Task: estimate the r²SCAN result for HfZrTi3N5 (I4mm).
Answer: density of states within about 0.4 eV of the Fermi energy 0.404 states/eV per atom

Q: What does r²SCAN give for a Ge-for-Si substitution (GeSi) in Ti₃SiN₂ (#194) (1 out of 8)?
A: The lattice parameter a is 2.973 angstrom, the c-axis length is 17.78 angstrom, the average distance from the dopant site to its 12 nearest neighbors is 2.822 angstrom and the per-atom volume change ΔV/V_0 is 0.324 %.

Task: estimate the HSE06+D3 result for Ga₂MgTe₄ (#166).
Answer: calculated minimum direct band gap 0.689 eV

Q: What does rev-vdW-DF2 give for Mg₂B (#164)?
A: The density of states within about 0.4 eV of the Fermi energy is 0.274 states/eV per atom.

Q: What does HLE16 give for a sheet of AlPS4 (C2/m) (1 layer)?
A: The electron band mass is 0.55 mₑ.

Task: estimate the r²SCAN result for a Sb-for-Bi substitution (SbBi) in Bi₂Ca₄O (#139) (1 out of 10).
Answer: lattice parameter a 4.728 angstrom, c-axis length 16.52 angstrom, average distance from the dopant site to its 9 nearest neighbors 3.293 angstrom and per-atom volume change ΔV/V_0 -0.255 %

Q: What does PBEsol give for Y4NiPd3Si2 (Cm)?
A: The density of states within about 0.4 eV of the Fermi energy is 0.655 states/eV per atom and the mixing energy relative to Y₂Ni₂Si and Y₂Pd₂Si in the Immm structure is 3.038 meV per atom.

Task: estimate the r²SCAN result for an Al-for-Ga substitution (AlGa) in Ga₂MgCa (#123) (1 out of 16).
Answer: density of states within about 0.4 eV of the Fermi energy 0.300 states/eV per atom